Simulation summary

* Sn7C (tin carbide) (space group P-43m, no. 215): GFN1-xTB (tight binding) min. optical phonon freq. at Γ (imag. as negative) -66.61 cm^-1
* intermetallic ThNi2 (space group Fd-3m, no. 227): AM05 min. optical phonon freq. at Γ (imag. as negative) 93.23 cm^-1
* PtS2 (platinum sulfide), two-dimensional structure, +4.8% in-plane biaxial strain: PBE min. optical phonon freq. at Γ (imag. as negative) 264.5 cm^-1
* ZrSiN2O (space group Cc, no. 9): PBE min. optical phonon freq. at Γ (imag. as negative) 122.9 cm^-1, average high-frequency dielectric constant 4.364, isotropically averaged refractive index n(λ → ∞) 2.089